Computed values

[DFT-r2SCAN] Co₂PdAl₃ (P3̄m1): magnetic moment per atom = 0.28 μ_B/atom
[r2SCAN+D3(BJ)] NaRa₂O₆Br (Fm3̄m): CBM effective mass = 0.47 mₑ
[OFR2] Ca₄N₄SeS (C2): calculated band gap = 0.00 eV
[DFT-PBEsol] Cs₂LiSb (F4̄3m): volume per atom = 36.7 Å³ per atom
[HSEsol] YScCu2Ga2 (P-3m1), at 6 GPa: calculated band gap = 0.00 eV
[SevenNet-0+D3(BJ) (machine-learned potential)] CaWS₄ (I4₁/a): isotropic shear modulus μ (Hill approximation) = 10.92 GPa, Young's modulus (Voigt–Reuss–Hill average) = 29.94 GPa, elastic tensor component C11 = 62.21 GPa, elastic tensor component C12 = 34.82 GPa, elastic tensor component C13 = 28.03 GPa, elastic tensor component C33 = 47.11 GPa
[PET-MAD-S 1.6 (machine-learned potential)] CaPd₂Zn₂ (I4/mmm): bulk elastic modulus = 80 GPa
[r2SCAN+rVV10+SOC] PbGe3 (I-42d): D(E) averaged from about 0.2 eV below to about 0.2 eV above E_F = 0.049 states/eV per atom